Calculated properties

HISS predicts that Pt7Co [Fm-3m, cubic] (remark: doubtful) has a speed of sound (longitudinal, polycrystalline) of 4.520 km s⁻¹, a polycrystalline shear wave velocity of 2.325 km s⁻¹ and a θ_D from the mean sound velocity of 315.5 K.
SevenNet-0 (machine-learned potential) gives ordered Ba0.5Ca0.5Sc2O4 [F-43m, cubic] a speed of sound (longitudinal, polycrystalline) of 6.497 km s⁻¹, a polycrystalline shear wave velocity of 2.854 km s⁻¹ and a θ_D from the mean sound velocity of 392.1 K.
r2SCAN predicts that Mn2Co3Au3 [Pmmm, orthorhombic] has a speed of sound (longitudinal, polycrystalline) of 4.188 km s⁻¹, a polycrystalline shear wave velocity of 2.173 km s⁻¹ and a θ_D from the mean sound velocity of 298.0 K.
rVV10+U predicts that NpO2 [Fm-3m] (remark: doubtful) has a speed of sound (longitudinal, polycrystalline) of 5.338 km s⁻¹, a polycrystalline shear wave velocity of 2.713 km s⁻¹ and a θ_D from the mean sound velocity of 375.7 K.
PBEsol gives MnFe5Pt6 [Cmmm, orthorhombic] (keeping the MnFe5Ni6 lattice) (remark: doubtful) a speed of sound (longitudinal, polycrystalline) of 6.301 km s⁻¹, a polycrystalline shear wave velocity of 3.582 km s⁻¹ and a θ_D from the mean sound velocity of 536.2 K.
PBEsol predicts that Co2FePd [P4/nmm, tetragonal] has a speed of sound (longitudinal, polycrystalline) of 5.851 km s⁻¹, a polycrystalline shear wave velocity of 3.024 km s⁻¹ and a θ_D from the mean sound velocity of 442.3 K.
PET-OMAD-S (machine-learned potential) predicts that Cu7Ag [Fm-3m, cubic] has a speed of sound (longitudinal, polycrystalline) of 4.738 km s⁻¹, a polycrystalline shear wave velocity of 2.276 km s⁻¹ and a θ_D from the mean sound velocity of 332.2 K.
r2SCAN predicts that Pd2Ge [I4/mmm, tetragonal] has a speed of sound (longitudinal, polycrystalline) of 4.582 km s⁻¹, a polycrystalline shear wave velocity of 1.940 km s⁻¹ and a θ_D from the mean sound velocity of 256.6 K.
MACE-MPA-0 (machine-learned potential) predicts that NaPbCoH6 [F-43m] has a speed of sound (longitudinal, polycrystalline) of 3.293 km s⁻¹, a polycrystalline shear wave velocity of 1.443 km s⁻¹ and a θ_D from the mean sound velocity of 220.6 K.
PBEsol gives VMnIr2 [P4/mmm] (remark: doubtful) a speed of sound (longitudinal, polycrystalline) of 5.773 km s⁻¹, a polycrystalline shear wave velocity of 3.323 km s⁻¹ and a θ_D from the mean sound velocity of 466.8 K.
GFN1-xTB (tight binding) gives Ir7Sn [Fm-3m, cubic] a speed of sound (longitudinal, polycrystalline) of 4.436 km s⁻¹, a polycrystalline shear wave velocity of 2.532 km s⁻¹ and a θ_D from the mean sound velocity of 340.7 K.
PET-OMat-S (machine-learned potential) predicts that Sr3MnO [Pm-3m, cubic] has a speed of sound (longitudinal, polycrystalline) of 3.769 km s⁻¹, a polycrystalline shear wave velocity of 2.129 km s⁻¹ and a θ_D from the mean sound velocity of 228.3 K.
SOGGA gives IrPd3 [Pm-3m, cubic] a speed of sound (longitudinal, polycrystalline) of 5.155 km s⁻¹, a polycrystalline shear wave velocity of 2.624 km s⁻¹ and a θ_D from the mean sound velocity of 361.8 K.
SevenNet-0 (machine-learned potential) gives Fe2CoGe [F-43m, cubic] a speed of sound (longitudinal, polycrystalline) of 5.024 km s⁻¹, a polycrystalline shear wave velocity of 1.565 km s⁻¹ and a θ_D from the mean sound velocity of 233.4 K.
PBEsol predicts that InGa5P6 [Pmm2, orthorhombic] has a speed of sound (longitudinal, polycrystalline) of 5.837 km s⁻¹, a polycrystalline shear wave velocity of 3.365 km s⁻¹ and a θ_D from the mean sound velocity of 403.8 K.
PBEsol gives TiRh4Zn2Ge [I4mm, tetragonal] a speed of sound (longitudinal, polycrystalline) of 5.558 km s⁻¹, a polycrystalline shear wave velocity of 2.720 km s⁻¹ and a θ_D from the mean sound velocity of 382.4 K.